orthorhombic Tl₂Ga₂SeTe₃ (Cmcm, #63) by revPBE (remark: doubtful: it includes the strain energy of another functional's geometry) → ΔHf -0.42 eV/atom
orthorhombic In₂ClI (Amm2, #38) by DFT (LDA) → ΔHf -0.81 eV/atom
Ge2SbAlTe5 (P3m1), P3m1 order with 10% unlike pairs by PET-MAD-S 1.6 (machine-learned potential) (remark: doubtful: it includes the strain energy of another functional's geometry) → ΔHf -0.16 eV/atom
cubic Be₂NiCo (Fm-3m, #225) by DFT-PBEsol → ΔHf -0.44 eV/atom